formula; symmetry; system; theory; remark; result
Al2 Cr1 (001) surface; I41/amd; 11.5 Å film; hybrid DFT (HSE06); doubtful: it includes the strain energy of another functional's geometry; E_surf 1.20 J/m^2
CaY2ZrP4; P2/m; Ti substituting for Y (site 2 of 2), 1 in 8; DFT (PBEsol); -; substitution energy 0.77 eV
Sr2MgPd3Ge4; P-4m2; neutral Mg-on-Ge antisite (site 1 of 3), 30-atom cell, from the pure elements; MACE-MPA-0 (machine-learned potential); -; formation enthalpy -0.16 eV
Al1 Ca2 Nb1 O6 (010) surface; P21/c; 10.8 Å film; DFT (r2SCAN); -; E_vac − E_VBM 6.13 eV
RbNiInCl6; P312; -; DFT (r2SCAN); doubtful; hole effective mass mh* harmonically averaged over directions 3.565 m0
Sc4Ag2CuAl; R-3m; (11-20) surface, 11.8 Å film; DFT (LDA); -; density of electronic states g(E) within roughly 0.2 eV on either side of the Fermi level 1.008 states/eV per atom
Ge7 Si4 Sn5; P3m1; In on the Sn site (next to 4 Ge), 1 in 15; DFT (LDA); doubtful; "net spin magnetic moment per cell 0.370 Bohr magnetons; largest local spin magnetic moment μ_spin 0.041 Bohr magnetons"
TiGeO4; C2/m; (110) surface, 7.0 Å film; HISS; -; E_vac − E_VBM 9.56 eV
As2 Mg1 Sn2; R-3m; -; rVV10; -; density of electronic states g(E) within roughly 0.2 eV on either side of the Fermi level 0.258 states/eV per atom
Ga1 In3 P3 Sb1 (010) surface; Amm2; 12.5 Å film; hybrid DFT (HSE06); -; CBM depth below vacuum 4.08 eV
BeZnTe2; Cm; (010) surface, 10.3 Å film; hybrid DFT (HSE06); -; calculated Eg (direct) 2.979 eV
anti-CdI2-type Ti2O; P-3m1; -; SOGGA; -; density of electronic states g(E) within roughly 0.4 eV on either side of the Fermi level 0.427 states/eV per atom